Simulation summary

## CaCuLaSn [F-43m]
r2SCAN results
L* (CIELAB colour): 78
CIELAB a*: -5
b* value: -6
CIELAB chroma: 7

## Y2HfAlN [P4/mmm]
r2SCAN results
L* (CIELAB colour): 78
CIELAB a*: -1
b* value: -2
CIELAB chroma: 2

## Cu2HfIn [Fm-3m]
r2SCAN results
L* (CIELAB colour): 73
CIELAB a*: 7
b* value: 5
CIELAB chroma: 9

## LaMg11 [I41/amd]
r2SCAN results
L* (CIELAB colour): 89
CIELAB a*: 3
b* value: -2
CIELAB chroma: 3